Calculated properties

monoclinic HfO2, complex formed by Sn on the Hf site and N on the O site, charge 0, spin 1/2, on the O site with 3 Hf at a mean 2.08 Å, about C1 symmetry, nucleus: Sn with 5 O at 2.03 to 2.15 Å and 1 N at 2.06 Å, part of the defect, 2.06 Å from the atom with the most spin | PBEsol on HSE06 geometries (remark: this charge is never the stable one) | N↑ − N↓ in the atom's Voronoi cell -0.002 electrons